Computed values

When MoGeO₄ in I4₁md is calculated with HSE12s, the net spin moment is 0.3 Bohr magnetons per atom.